We ran DFT (r2SCAN) on TiRh6Al5 in Cmmm and found that its density is 8.209 g/cc, its average nearest-neighbor distance ⟨dNN⟩ is 2.587 Å, its a-axis length is 4.230 Å, its unit cell dimension b is 12.68 Å, its lattice constant c is 6.037 Å and its average distance from the Rh site to its first coordination shell is 2.678 Å. We ran rVV10 on VW3Se5Te3 in P3m1 and found that its density is 8.227 g/cc, its average nearest-neighbor distance ⟨dNN⟩ is 2.619 Å, its a-axis length is 3.465 Å, its lattice constant c is 26.79 Å and its average of the 6 shortest interatomic distances from the W site is 2.658 Å.